DFT results

Crystal & Symmetry & Case & Theory & Remark & Result \\
\hline
Hf4InSn intermetallic & P4/mcc, #124 & (101) surface plane, slab thickness = 8.6 Å & HSE06 & - & work function 3.80 eV \\
ErSCl & Pmmn, #59 & freestanding sheet, 1-layer-thick film & PET-OMat-S+D3(BJ) (machine-learned potential) & - & cleavage energy 0.26 J/m2 \\
Sc8Co6GaGe (scandium cobalt gallium germanide) & I4/mmm, #139 & - & PBEsol & - & density of states within about 0.4 eV of the Fermi level 0.557 states/eV per atom; spin polarisation near the Fermi level 9.32 %; largest spin moment on one atom 0.470 μB; energy of mixing from Sc4Co3Ga and Sc4Co3Ge in the P4/mmm structure -4.212 meV/atom \\
YIrZn & Cmcm & neutral Ir vacancy, 36-atom cell, from the pure elements & vdW-DF-cx & doubtful: it includes the strain energy of another functional's geometry & formation energy 1.89 eV \\